Ra4Ce3O10 [I4/mmm, no. 139] by r²SCAN → volume 18.7 Å³/atom
BaCu2HfSe4 [I222] by r2SCAN+rVV10 → volume 26.4 Å³/atom